Simulation summary

amorphous HfO2 with 6.7 OH per nm², reaction [C2H5S2]* + HfCl4 → Cl* + [C2H5S2]HfCl3 at a full inhibitor layer of 1,2-ethanedithiol (bound by ethanedithiol + OH* → C2H5S2* + H2O; 3.3 per nm²), 1.19 nm² cell, gas at 10 Pa / transition-state theory on rev-vdW-DF2//r2SCAN+rVV10 (remark: not checked against measurements; an unconfirmed saddle; one patch of a glass that a learned potential made; with estimated vibrations) / Arrhenius activation energy of the surface reaction starting from the adsorbed state at 250 °C 0.56 eV / decadic logarithm of the rate coefficient in s⁻¹ for reaction out of the adsorbed state at 250 °C 7.7 / lg(k_rev/s⁻¹), T = 250 °C 7.4 / log10 of the reactive sticking coefficient at 250 °C -1.1